{"formula": "GePdNi₂Si₄", "sg": "Pm", "xc": "PET-OMat-S (machine-learned potential)", "lowest zone-center optical phonon frequency (negative if imaginary) [cm^-1]": 52.34}
{"formula": "Ti₂N₂O", "sg": "I4/mmm", "xc": "DFT-PBEsol", "lowest zone-center optical phonon frequency (negative if imaginary) [cm^-1]": 201.6}
{"formula": "aluminum orthoniobate (AlNbO₄)", "sg": "P2₁/c", "xc": "DFT-PBEsol", "lowest zone-center optical phonon frequency (negative if imaginary) [cm^-1]": -264.4}
{"formula": "ZrTa₂", "sg": "I4/mmm", "xc": "DFT-PBEsol", "lowest zone-center optical phonon frequency (negative if imaginary) [cm^-1]": 138.9}
{"formula": "Ru11Ni", "sg": "P-6m2", "xc": "GFN1-xTB (tight binding)", "lowest zone-center optical phonon frequency (negative if imaginary) [cm^-1]": 26.12}
{"formula": "GaAl₄BN₆", "sg": "P3m1", "xc": "SevenNet-0 (machine-learned potential)", "lowest zone-center optical phonon frequency (negative if imaginary) [cm^-1]": 80.03}
{"formula": "MgZnO₂", "sg": "Cmmm", "xc": "PET-OMAD-S (machine-learned potential)", "lowest zone-center optical phonon frequency (negative if imaginary) [cm^-1]": 66.98}
{"formula": "rutile magnesium difluoride", "sg": "P4₂/mnm", "xc": "r2SCAN+D3(BJ)", "lowest zone-center optical phonon frequency (negative if imaginary) [cm^-1]": 79.05, "⟨ε∞⟩": 1.954, "polarization-averaged long-wavelength refractive index": 1.398, "extraordinary minus ordinary refractive index": 0.014, "experiment": "electronic permittivity = 1.91 (rutile), refractive index = 1.34 (polycrystal, at 5000 nm, pressed), size of the birefringence = 0.012 (single crystal, green light, optically positive)"}
{"formula": "MnCo2", "sg": "P-3m1", "case": "at 5 GPa", "xc": "PW91", "lowest zone-center optical phonon frequency (negative if imaginary) [cm^-1]": 133.2}
{"formula": "tetragonal zirconium oxide sulfide", "case": "(001) biaxial strain, ε = +1%", "xc": "DFT (LDA)", "lowest zone-center optical phonon frequency (negative if imaginary) [cm^-1]": 172.6}
{"formula": "SiGe", "sg": "P6₃mc", "xc": "Tersoff (force field)", "lowest zone-center optical phonon frequency (negative if imaginary) [cm^-1]": 73.56}
{"formula": "In3PAs2", "sg": "Cmc21", "xc": "GFN1-xTB (tight binding)", "lowest zone-center optical phonon frequency (negative if imaginary) [cm^-1]": 25.64}